TaNbSn [I4mm] by DFT (r2SCAN) → reflectance dip wavelength 400 nm, reflectivity at the dip wavelength 48 %
Zr2TaC3 [Pnma] by DFT (r2SCAN) → reflectance dip wavelength 720 nm, reflectivity at the dip wavelength 26 %
CaY3S4 [Pmmm] by DFT (r2SCAN) → reflectance dip wavelength 400 nm, reflectivity at the dip wavelength 4 %
Mg2Cu2In [C2/m] by DFT (r2SCAN) → reflectance dip wavelength 600 nm, reflectivity at the dip wavelength 58 %
HfIrCu4 [F-43m] by DFT (r2SCAN) → reflectance dip wavelength 580 nm, reflectivity at the dip wavelength 46 %
Ag3Sc2SnSe6 [C2/m] by DFT (r2SCAN) → reflectance dip wavelength 650 nm, reflectivity at the dip wavelength 30 %
Sc2MgNb [P4/mmm] by DFT (r2SCAN) → reflectance dip wavelength 470 nm, reflectivity at the dip wavelength 52 %
Ca2Rh2Al [Immm] by DFT (r2SCAN) → reflectance dip wavelength 430 nm, reflectivity at the dip wavelength 44 %
SrAuGa3 [I4mm] by DFT (r2SCAN) → reflectance dip wavelength 410 nm, reflectivity at the dip wavelength 50 %
Ca2Pd2P [Immm] by DFT (r2SCAN) → reflectance dip wavelength 400 nm, reflectivity at the dip wavelength 35 %
ZrPt3Zn2 [P-3m1] by DFT (r2SCAN) → reflectance dip wavelength 430 nm, reflectivity at the dip wavelength 44 %
Sr2PtRhN2 [Pmmm] by DFT (r2SCAN) → reflectance dip wavelength 550 nm, reflectivity at the dip wavelength 31 %